When NbPdTe5 (Pmma) is calculated with r2SCAN+rVV10, the heat of formation is -0.39 eV/atom.
We ran DFT (r2SCAN) on GaS (R-3m) and found that its volumetric mass density is 3.75 g/cm3, its formation energy with respect to competing phases is 5 meV/atom and its crystal binding energy relative to isolated atoms is 3.67 eV/atom. In experiments on GaS (P63/mmc), the density is 3.86 g/cm³ (298 K).
When MgPt4Ga (I4/mmm) is calculated with DFT (r2SCAN) (remark: the magnetic order is undecided), the maximum on-site magnetic moment is 0.16 μ_B, the saturation magnetization is 0.05 T, the magnitude of the spin polarisation P at the Fermi energy is 11 % and the FM stabilisation energy against the most favourable competing order is 3 meV per magnetic atom.
We ran r2SCAN+rVV10 on Bi2SbSe3 (P-3m1) and found that its magnetic moment per atom is 0.00 μB/atom.